1. rock-salt tantalum carbide (Fm-3m): DFT-LDA E_form -0.69 eV atom⁻¹; vs experiment: formation enthalpy -140 kJ/mol (fcc metal sublattice, 298 K)
2. hexagonal Zn13Al3 (P-6m2): r2SCAN+rVV10 E_form 0.06 eV atom⁻¹
3. 3C-silicon carbide, (100) face: r2SCAN meta-GGA (remark: may be polar) E_surf 3.57 J/m^2; vs experiment: SiC (phase not stated): mean surface energy 2.8 J/m² (ceramic)
4. Ti3BeGe4Sb2 (P4/nmm): r2SCAN meta-GGA theoretical density 6.76 g/cm^3, signed distance to the hull of all other phases (positive above) 20 meV atom⁻¹, E_coh 4.24 eV atom⁻¹, electronic density of states at the Fermi level N(EF) 0.32 per eV per atom
5. tetragonal NaSbN2 (I-42d): r2SCAN+rVV10 mean atomic volume 15.2 Å³/atom
6. monoclinic K2Cu7Sn2O12 (C2/m): r2SCAN+U+rVV10 largest atomic magnetic moment 0.72 μ_B, Js 0.00 T, energy advantage of parallel spin alignment over the best alternative arrangement -3 meV per magnetic atom
7. hexagonal Li2MgO2 (P63/mmc): HSE06 hybrid DFT calculated Eg 5.32 eV
8. cubic CaPt2Sn3 (Pn-3m), (211) face: DFT (PBEsol) workfunction 3.87 eV
9. orthorhombic zinc titanium nitride (Pmc21): r2SCAN+rVV10 mean atomic volume 11.9 Å³/atom
10. tetragonal Y5Rh4Ge10 (P4/mbm), (310) face: r2SCAN meta-GGA workfunction 4.51 eV
11. rhombohedral Cd3S2Cl2 (R-3m), (0001) face: band alignment in G0W0 (on r2SCAN's bands) G0W0 ionization potential of the most stable surface 7.83 eV, E_vac − E_CBM (G_0W_0) 5.16 eV
12. tetragonal Zr2RuPd2Pb2 (I4/mmm): r2SCAN meta-GGA net magnetization 0.00 μB per atom